formula; symmetry; system; functional; remark; VBM depth below vacuum [eV]
H4Al2Si2O9; P1; sheet, 1 layer; r²SCAN+D3(BJ); doubtful; 8.6
YScIn2N4; P4mm; (110) surface, 9.4 Å film; DFT-LDA; -; 4.3
FeSeS(010); P21/c, No. 14; 5.5 Å film; DFT (r2SCAN); -; 5.2
InSbGeTe4; R3m, No. 160; freestanding sheet, 2 layers; HSE03; doubtful; 4.6